First-principles data

Calculations on Ga2Al2AsP3 in Fmm2 with PBE yield a ΔH_mix relative to GaAlP2 (P-4m2) and GaAlAs2 (P-4m2) of 4.280 meV atom⁻¹.